DFT results

compound	case	functional	remark	result
substrate-free Hf₀.₅Zr₀.₅O₂ film with a thickness of 2 cation layers, cut parallel to the (010) plane of the polar Pca21 crystal	polar axis c, Hf and Zr in alternate planes, with 2 H2O taken up on each face per 27 Å² cell	HSE06 on r2SCAN+rVV10 geometries	not checked against measurements; sensitive to the arrangement of H; the k-mesh can miss a band edge	energy from the valence band maximum to the vacuum level (average of both surfaces) 8.00 eV; mean of the top- and bottom-surface EAs 1.68 eV; computed Eg (counting any surface states) 6.32 eV
t-ZrO₂ (110) slab in vacuum (P42/nmc, 6 cation layers)	indexed on a 3.6 × 3.6 × 5.2 Å cell, with 2 × (O added as a peroxide) on each face per 26 Å² cell	r2SCAN+rVV10	not checked against measurements; the k-mesh can miss a band edge	energy from the valence band maximum to the vacuum level (average of both surfaces) 7.06 eV; mean of the top- and bottom-surface EAs 3.85 eV; computed Eg (counting any surface states) 3.21 eV
M-phase (P21/c) HfO₂ (110) film with 5 layers of metal ions and vacuum on both sides	bare	r2SCAN+rVV10	not checked against measurements; the k-mesh can miss a band edge	ionization energy of the surface with the higher vacuum level 5.67 eV; ionisation energy on the lower-vacuum-level side 5.63 eV; electron affinity of the surface with the higher vacuum level 1.81 eV; electron affinity (EA) on the lower-vacuum-level side 1.77 eV; computed Eg (counting any surface states) 3.86 eV